First-principles data

We ran r2SCAN-D4/SMD//B3LYP-D4 on the cleavage of the Si–N bond of the silicon nitride cluster model Si(OH)₃-N(SiH₃)₂ by HF in aqueous solution (3 extra explicit H2O, [etchant] = 1 M, associative pathway) (remark: this method missed its lab check) and found that its product-complex free energy at 25 °C, referenced to the free reactants is -30.8 kJ mol⁻¹.

When a rhenium-on-hafnium substitution in monoclinic HfO₂ [P2₁/c, No. 14] (overall spin moment 3 μB when the defect charge is 0, 2 μB when it is -1) is calculated with DD-r2SCAN (remark: the host also self-traps holes; such values missed their lab check), the photoluminescence linewidth at 0 K for recombination of a valence-band hole with the defect in charge state -1 is 0.54 eV.